First-principles data

At the r2SCAN level, TiAuGa2 [Cmcm] shows a Ti 3d orbital occupancy per atom of 3.0, an occupied Ti 3d band center relative to the Fermi level of -1.79 eV, an Au 5d orbital occupancy per atom of 9.5, an occupied Au 5d band center relative to the Fermi level of -5.46 eV, a Ga 4s orbital occupancy per atom of 1.2 and an occupied Ga 4s band center relative to the Fermi level of -7.11 eV.
According to r2SCAN, YNiRhIn [F-43m] has an In 5s orbital occupancy per atom of 1.1, an occupied In 5s band center relative to the Fermi level of -6.40 eV, an In 5p orbital occupancy per atom of 2.3 and an occupied In 5p band center relative to the Fermi level of -2.95 eV.
According to r2SCAN+rVV10, triclinic C14H18N4Se2 [P-1] has a C 2p orbital occupancy per atom of 2.8, an occupied C 2p band center relative to the valence band maximum of -5.41 eV, a H 1s orbital occupancy per atom of 0.7, an occupied H 1s band center relative to the valence band maximum of -5.79 eV, a N 2p orbital occupancy per atom of 3.3 and an occupied N 2p band center relative to the valence band maximum of -4.22 eV.
According to r2SCAN, tetragonal ZnRu4Nb3 [P4/mmm] has a Nb 4d orbital occupancy per atom of 4.0, an occupied Nb 4d band center relative to the Fermi level of -3.57 eV, a Ru 4d orbital occupancy per atom of 7.4, an occupied Ru 4d band center relative to the Fermi level of -3.28 eV, a Zn 3d orbital occupancy per atom of 10 and an occupied Zn 3d band center relative to the Fermi level of -7.41 eV.
At the r2SCAN level, monoclinic HfScSe3 [C2/m] shows a Sc 3d orbital occupancy per atom of 1.8, a Hf 5d orbital occupancy per atom of 2.8, a Se 4p orbital occupancy per atom of 4.6 and an occupied Se 4p band center relative to the Fermi level of -4.20 eV.
According to r2SCAN, tetragonal PdNi9V2 [P4/mmm] has a V 3d orbital occupancy per atom of 3.9, an occupied V 3d band center relative to the Fermi level of -2.89 eV, a Ni 3d orbital occupancy per atom of 8.8, an occupied Ni 3d band center relative to the Fermi level of -2.23 eV, a Pd 4d orbital occupancy per atom of 9.4 and an occupied Pd 4d band center relative to the Fermi level of -3.39 eV.
According to r2SCAN+rVV10, monoclinic C26H20N2 [C2] has a C 2p orbital occupancy per atom of 2.8, an occupied C 2p band center relative to the valence band maximum of -5.02 eV, a H 1s orbital occupancy per atom of 0.7, an occupied H 1s band center relative to the valence band maximum of -5.76 eV, a N 2p orbital occupancy per atom of 3.5 and an occupied N 2p band center relative to the valence band maximum of -3.88 eV.
At the r2SCAN level, tetragonal CoFeY2Si2 [P-4m2] shows an Y 4d orbital occupancy per atom of 2.2, an occupied Y 4d band center relative to the Fermi level of -2.17 eV, a Fe 3d orbital occupancy per atom of 7.0, an occupied Fe 3d band center relative to the Fermi level of -1.88 eV, a Co 3d orbital occupancy per atom of 7.9 and an occupied Co 3d band center relative to the Fermi level of -2.17 eV.
At the r2SCAN level, cubic Ru7U4As6 [Im-3m] shows a U 6d orbital occupancy per atom of 2.8, a U 5f orbital occupancy per atom of 2.9, an occupied U 5f band center relative to the Fermi level of -0.92 eV, a Ru 4d orbital occupancy per atom of 7.2, an occupied Ru 4d band center relative to the Fermi level of -2.71 eV and an As 4s orbital occupancy per atom of 1.4.
According to r2SCAN, trigonal UAcTlO6 [P-31c] has a Tl 6s orbital occupancy per atom of 0.7, an occupied Tl 6s band center relative to the valence band maximum of -5.48 eV, a Tl 6p orbital occupancy per atom of 0.7, an occupied Tl 6p band center relative to the valence band maximum of -2.79 eV, an Ac 6d orbital occupancy per atom of 0.9 and an occupied Ac 6d band center relative to the valence band maximum of -2.24 eV.
At the r2SCAN+rVV10 level, Sr4AsPCl2 [P2/m] shows an As 4s orbital occupancy per atom of 1.8, an occupied As 4s band center relative to the valence band maximum of -8.77 eV, an As 4p orbital occupancy per atom of 5.0, an occupied As 4p band center relative to the valence band maximum of -0.66 eV, a P 3p orbital occupancy per atom of 5.0 and an occupied P 3p band center relative to the valence band maximum of -0.74 eV.
According to r2SCAN+rVV10, Fr4KBr5 [I4/m] has a K 3p orbital occupancy per atom of 6.0, an occupied K 3p band center relative to the valence band maximum of -11.74 eV, a Br 4p orbital occupancy per atom of 5.8 and an occupied Br 4p band center relative to the valence band maximum of -0.38 eV.
According to r2SCAN, tetragonal GaCu2BaGe [P4/nmm] has a Ga 4p orbital occupancy per atom of 2.5, an occupied Ga 4p band center relative to the Fermi level of -2.54 eV, a Ge 4s orbital occupancy per atom of 1.7, an occupied Ge 4s band center relative to the Fermi level of -8.28 eV, a Ge 4p orbital occupancy per atom of 3.6 and an occupied Ge 4p band center relative to the Fermi level of -2.35 eV.
According to r2SCAN, orthorhombic Na2SiO3 [Cmc2_1] has a Si 3p orbital occupancy per atom of 0.9, an occupied Si 3p band center relative to the valence band maximum of -3.84 eV, an O 2p orbital occupancy per atom of 5.2 and an occupied O 2p band center relative to the valence band maximum of -2.09 eV.
According to r2SCAN, tetragonal CoGeON [P4/mmm] has an O 2p orbital occupancy per atom of 5.1, an occupied O 2p band center relative to the Fermi level of -5.98 eV, a N 2p orbital occupancy per atom of 4.2 and an occupied N 2p band center relative to the Fermi level of -5.39 eV.
According to r2SCAN, orthorhombic MgTeO4 [Pnc2] has a Te 5s orbital occupancy per atom of 0.7, an occupied Te 5s band center relative to the valence band maximum of -9.76 eV, a Te 5p orbital occupancy per atom of 1.3, an occupied Te 5p band center relative to the valence band maximum of -5.68 eV, an O 2p orbital occupancy per atom of 5.1 and an occupied O 2p band center relative to the valence band maximum of -2.54 eV.